Calculated properties

When trigonal Au$_{3}$Mg$_{2}$ (P$\bar{3}$m1) is calculated with CHGNet 0.3.0 (machine-learned potential), the volume is 20.5 Å³ per atom.